Computed values

r²SCAN run on HfBeSi(10-11) surface [No. 194] finished: electron work function = 3.82 eV
HSE06 run on Cd2OS [No. 122] finished: ΔEf = -0.86 eV atom⁻¹